DFT results

With PBEsol on HSE06 geometries, we obtain for a Ge substitutional paired with an interstitial Fe atom in elemental silicon-I (charge +1, spin 3/2, about Cs symmetry, nucleus: Si with 4 Si at 2.33 to 2.39 Å and 1 Fe at 2.47 Å, 2.47 Å from the atom with the most spin) a net spin within the atom's Voronoi cell of 0.054 electrons.